Simulation summary

compound	symmetry	method	remark	mh* (harmonic average over directions) [m₀]
Au2ZnSiSe4	No. 82	HLE16	doubtful	0.427
MgY2O4	No. 74	DFT-r2SCAN	doubtful	2.067
MgTiO3	No. 63	DFT (LDA)	-	0.745
ordered InSe0.75S0.25	No. 160	MS1	-	0.261